DFT results

| Compound | Functional | Binding energy [eV] |
|---|---|---|
| lone Zr in HfO2, 2 nm on 1.4 nm of SiO2 | HSE06 | 0.000 |